Simulation summary

- OV (q = 0) in 3C-SiC with strain components (+0.3%, +0.3%, −1%): r2SCAN with broken-symmetry determinants zero-spin state above the triplet 0.19 eV